DFT results

Formula & Case & Theory & Remark & Initial-state chemical shift of the O 1s binding energy from its mean in the defect-free film [eV] & Initial-state O 1s core-level shift (CLS) from the same atom's binding energy in the pristine structure [eV] \\
\hline
low-density amorphous InGaZnO₄ (5.53 g/cm³) & O atom (bonded to 1 In and 3 Zn; 2.91 Å from the defect) at interstitial H (charge -1; as H on metal; nearest metals Zn at 1.7 Å, Ga at 1.8 Å, Zn at 2.2 Å, Ga at 2.9 Å and Ga at 3.1 Å) & DFT (r2SCAN) & not checked against measurements; a learned potential made the glass; usually not the lowest form at this charge; without the cell's charged background, about 0.2 eV higher per unit of positive charge; with the core hole its sign may differ & -0.07 & -0.13 \\